Calculated properties

We ran r²SCAN on Al7 Ir1 (Fm-3m, no. 225) and found that its density of states within about 0.2 eV of the Fermi level is 0.379 states/eV per atom.